Simulation summary

In2TlGaTe4 (indium thallium gallium telluride) (space group I222), -2.4% biaxial strain in the (100) plane / GGA-PBEsol / cell parameter a: 7.013 Å / b lattice parameter: 8.091 Å / c-axis length: 8.122 Å / density: 7.309 g/cc / avg. NN distance rNN: 2.868 Å / shortest center-to-vertex distance in the In coordination polyhedron: 2.812 Å